Calculated properties

We ran RPBE//rev-vdW-DF2 on the reaction CH3C(CH2)C(CH2)CH2* → CH3C(CH)C(CH2)CH2* + H* on Ru(10-15) (remark: not checked against measurements) and found that its ΔE_r (each adsorbed species calculated separately) is -0.06 eV.
When an O atom (bonded to 2 In and 1 Ga; 2.74 Å from the defect) at an O vacancy holding one H (charge +1; as H on metal; the missing O was bonded to 1 In and 2 Ga; nearest metals Ga at 2.1 Å, Ga at 2.5 Å, In at 3.1 Å, Ga at 3.2 Å and Ga at 3.6 Å) in amorphous In-Ga oxide (In:Ga = 2:1) is calculated with LAK on r2SCAN geometries (remark: such values missed their lab check; a learned potential made the glass), the ¹⁷O quadrupole coupling C_Q (eQV_zz/h) is 5.31 MHz.
When a surface O atom (bonded to 4 Mg, and to Si of the adsorbate; 0.5 Å above the adsorbate-free surface's top heavy atom) beside reacted SiMe3Cl (split into C3H9Si (on O) and Cl (on Mg)) on clean MgO(100) slab (coverage 0.71 per nm²) is calculated with r2SCAN ΔSCF on r2SCAN+rVV10 geometries (remark: its lab check passed, but had no case like this; other products may be lower), the E_B(O 1s) (adsorbate-free surface E_vac = 0, calibrated to one experimental line) is 535.87 eV, the O 1s CLS relative to the substrate component is 2.00 eV, the initial-state part of BE(O 1s) − BE(substrate O 1s) is 2.06 eV and the O 1s final-state shift vs. the substrate line is -0.06 eV.
When InP (F-43m) with C on 3.12% of the In sites (6.1×10²⁰ cm⁻³) (periodic array of neutral dopants, at the undoped r2SCAN+rVV10 lattice, site symmetry 3m, no spin-orbit coupling) is calculated with TASK on r2SCAN geometries (remark: not checked against measurements; another form is close in energy, and other methods may prefer it; other states lie between the host-like edges), the calculated bandgap shift upon doping, measured between the host-like band edges is -0.442 eV.
We ran r2SCAN-D4//ωB97X-D3(BJ) on the gas-phase dissociation Nb(OMe)3 → Nb(OMe)2 + OCH3 (remark: not checked against measurements) and found that its ΔE_diss(0 K) is 3.76 eV.
When an O atom (neighbours In at 2.05 Å (which has 5 O), In at 2.11 Å (5 O), In at 2.14 Å (4 O); 3.02 Å from the defect) at an O vacancy (charge 0; the missing O was bonded to 1 In and 2 Ga; nearest metals In at 1.6 Å, Ga at 1.7 Å, Ga at 2.9 Å, In at 3.1 Å and Zn at 3.4 Å) in amorphous multicomponent oxide with In, Ga and Zn cations in a mole ratio of 1:2:1 (1 eV broadening, energy scale calibrated to ZnO's measured peak) is calculated with r2SCAN with half a core hole (remark: such values missed their lab check; a learned potential made the glass; includes a lasting rearrangement of the glass), the O K-edge absorption onset at a cross section of 0.25 Mb is 530.73 eV, the O K-edge XAS intensity-weighted average energy (IWAE, 528–548 eV) is 538.46 eV, the energy of the 1st of 2 peaks in the oxygen K-edge X-ray absorption spectrum is 532.1 eV and the O K-edge photoabsorption peak location (no. 2 of 2) is 540.5 eV.
We ran DD-PBE0 on HSE06 geometries on a La dopant on a Hf site (La_Hf) in HfZrO4 (hafnium zirconate) in Pc (polar orthorhombic phase, Hf and Zr in alternate (001) planes, charge 0, spin 1/2, about C1 symmetry, nucleus: Zr with 7 O at 2.03 to 2.27 Å, 2.27 Å from the atom with the most spin) (remark: a lower, rearranged state exists; the defect's images may have set the spin's place; the isotropic part lacks core polarization) and found that its axial hyperfine parameter b of ⁹¹Zr (defined by A∥ = a + 2b) is -0.59 MHz.
We ran ωB97M-V//r2SCAN+rVV10 on H2O on NH2-functionalized α-cristobalite SiO2(101) (4.9 NH2 per nm²) (coverage 0.61 per nm², intact) (remark: not checked against measurements; the surface is metastable, as it has a lower form) and found that its adsorbate binding energy E_b (more negative = stronger binding) is -0.53 eV.
When an O atom (bonded to 1 In, 2 Ga and 1 Zn at 1.94 to 2.09 Å) in amorphous multicomponent oxide with In, Ga and Zn cations in a mole ratio of 1:3:2 (defect-free, quenched sample 7) is calculated with HSE06 on r2SCAN geometries (remark: such values missed their lab check; a learned potential made the glass), the ¹⁷O quadrupole coupling C_Q (eQV_zz/h) is 1.89 MHz.
We ran PBEsol on HSE06 geometries on a substitutional Ag dopant complexed with H in an interstitial position (Ag_Si–H_i) in diamond cubic elemental silicon (charge -1, spin 1/2, about Cs symmetry, nucleus: Si with 4 Si at 2.35 to 2.36 Å, 3.8 Å from the atom with the most spin, mean of 2 alike, the lower in axial coupling's size of 2 such) (remark: not fully relaxed; the isotropic part lacks core polarization) and found that its isotropic hyperfine constant a(²⁹Si) is -12.6 MHz and its axial component b of the ²⁹Si hyperfine tensor (A∥ = a + 2b) is -1.93 MHz.
We ran scalar-relativistic r2SCAN on a pair of neutral S and W atoms in vacuum (lowest electronic state found, positive if the W end is positive) and found that its dipole moment at R = 2 Å is 2.96 D.
We ran HSE06 on Co migration by the interstitial mechanism in bixbyite In2O3 in Ia-3 (path: the lowest for long-range travel, charge +2) (remark: not checked against measurements) and found that its activation energy for migration is 0.83 eV.
When a Zn atom (with a share of the trapped electrons; neighbours O at 2.00, 2.00 and 2.18 Å; nearest metal Zn at 2.41 Å; 2.6 Å from the defect) at interstitial H (charge -1; as a hydroxyl; nearest metals Zn at 2.5 Å, Zn at 2.5 Å, Zn at 2.6 Å, Zn at 2.6 Å and Zn at 3.1 Å) in non-crystalline Ga-Zn oxide of metal composition Ga:Zn = 1:5 is calculated with LAK ΔSCF on r2SCAN geometries (remark: not checked against measurements; a learned potential made the glass; metals trap two of the electrons, and in HSE06 such forms are almost never as stable as charge +1; includes a lasting rearrangement of the glass; without the cell's charged background, about 0.2 eV higher per unit of positive charge), the Zn 2p binding energy relative to the average for zinc in the defect-free film is -0.33 eV.
We ran ωB97M-V//ωB97X-D3(BJ) on the gas-phase dissociation Ir(thd)⁻ → Ir + thd⁻ (thd: 2,2,6,6-tetramethyl-3,5-heptanedionato) (remark: not checked against measurements; includes a large, rough spin-orbit shift; a ground state's spin is unsure) and found that its E_diss at 0 K is 1.01 eV.
When the gas-phase reaction RuCl4 → RuCl3 + Cl is calculated with PBE0-D3(BJ) (remark: not checked against measurements; a ground state's spin is unsure), the enthalpy change for the reaction at 298 K is 237.4 kJ/mol and the entropy change on reaction at a temperature of 298 K and a pressure of 1 bar is 156 J/(mol K).
We ran DLPNO-CCSD(T)/CBS//B3LYP-D4 plus ωB97M-V/SMD solvation on the aqueous cleavage of the Si-Si bond of Si(SiH3)F2-SiH3 (a cluster model of silicon) by HF2⁻ (3 further explicit waters, etchant at 1 mol/L, associative path) (remark: this method missed its lab check) and found that its free energy of the product complex with respect to the isolated reactants at 25 °C is -140.3 kJ/mol.
When the 180° DW on (100) in o-Hf0.75Zr0.25O2 (Pca21) (with the tetragonal pattern kept and the polar layers shifted by half a cell, cations ordered with one Zr in each 12-atom cell) is calculated with r2SCAN+rVV10 (remark: not checked against measurements), the domain-wall energy is 455.4 mJ/m², the barrier for the whole wall to move one step, with oxygen staying in its cation tetrahedron is 8.6 mJ/m², the intrinsic coercive field for rigid wall motion at 0 K, with O atoms staying within their cation tetrahedra is 1.0 MV/cm, the polarization change across the domain wall, O staying in its cation tetrahedron is 108.0 μC/cm2 and the interfacial expansion normal to the DW is 13 pm.
When RuAl in Pm-3m (in compression along [110], other stresses relaxed) is calculated with r2SCAN (remark: run without spin, though a magnetic state lies lower at the highest stress), the elastic strain energy per atom under a compressive strain of 0.8% is 0.8 meV atom⁻¹, the elastic strain energy per atom under a compressive strain of 2% is 5.2 meV atom⁻¹, the elastic strain energy per atom under a compressive strain of 4% is 21.6 meV atom⁻¹, the elastic strain energy per atom under a compressive strain of 6% is 49.9 meV atom⁻¹, the elastic strain energy per atom under a compressive strain of 8% is 90.3 meV atom⁻¹ and the elastic strain energy per atom under a compressive strain of 10% is 142.5 meV atom⁻¹.
When the gas-phase silylation Ti(CH3)Cl3 + Si2H6 → Ti(SiH3)Cl3 + SiH3CH3 is calculated with ωB97X-D3(BJ), the r(Ti–C) of the reacting bond in the first reactant is 2.01 Å, the Mayer bond order of the first reactant's reacting titanium–carbon bond is 1.20, the Hirshfeld partial charge on the Ti atom of the first reactant is 0.45 e, the d(Si–Si) of the reacting bond in the second reactant is 2.33 Å, the Si-Si Mayer bond order (reacting bond, second reactant) is 0.95 and the partial atomic charge (Hirshfeld) on the reacting silicon of the second reactant is 0.2 e.
We ran rev-vdW-DF2 on Rh(hfac)(CO) adsorbed on Rh(211) (hfac: hexafluoroacetylacetonate) and found that its rhodium–oxygen bond length in the adsorbate is 2.12 Å and its length of the longest C-F bond within the adsorbed species is 1.36 Å.
When the reaction Ru(EtCp)2 → C14H17Ru* + H* (by C-H scission, on the surface's metal atoms; Ru(EtCp)2 = bis(ethylcyclopentadienyl)ruthenium) at a full inhibitor layer of thiophene (bound by thiophene → C4H3S* + ½ H2; 3.9 per nm²), less one molecule per cell, on TiN (100), bare (1.78 nm² cell, gas at 10 Pa) is calculated with transition-state theory on r2SCAN+rVV10 (remark: not checked against measurements; assumes that the H is carried off; from a constrained structure, not a true saddle; other bonds change too; with estimated vibrations), the log10 of the site-normalized net reaction rate in s⁻¹ at 150 °C, with competing channels neglected is -1.8, the log10 of the site-normalized net reaction rate in s⁻¹ at 250 °C, with competing channels neglected is -1.6 and the log10 of the site-normalized net reaction rate in s⁻¹ at 350 °C, with competing channels neglected is -1.5.
We ran RPBE on W (wolfram) in Im-3m (in shear on (112) along [11-1], other stresses relaxed) (remark: past the first instability in r2SCAN) and found that its Cauchy shear stress at 31.5% shear strain is 24.4 GPa, its Cauchy shear stress at 35% shear strain is 25.2 GPa, its Cauchy shear stress at 38.5% shear strain is 25.2 GPa and its Cauchy shear stress at 42% shear strain is 24.5 GPa.
We ran r2SCAN on P in an interstitial position (P_i) in CaF2 (calcium difluoride) in Fm-3m (in the lowest form on its migration path) (remark: a rival form or path lies close; not checked against measurements) and found that its lowest of the three principal elastic dipole components, charge -1, Fermi level pinned to the VBM (positive = lattice dilation) is 16.5 eV, its P_2 (principal elastic dipole components ordered P_1 ≤ P_2 ≤ P_3, positive = expansive), q = -1, E_F = E_VBM is 19.4 eV and its largest elastic dipole eigenvalue at charge -1, Fermi energy at the valence-band maximum (positive if the lattice expands) is 24.2 eV.
We ran HSE06 on r2SCAN geometries on a Zn atom (bonded to 3 O; 3.21 Å from the defect) at an O vacancy holding one H (charge +1; as H on metal; the missing O was bonded to 1 In and 2 Ga; nearest metals In at 2.0 Å, Ga at 2.7 Å, Ga at 2.9 Å, Zn at 3.2 Å and Zn at 3.3 Å) in low-density amorphous InGaZnO4 (4.75 g/cm³) (remark: such values missed their lab check; a learned potential made the glass; includes a lasting rearrangement of the glass) and found that its ⁶⁷Zn quadrupole coupling C_Q (eQV_zz/h) is 44.3 MHz.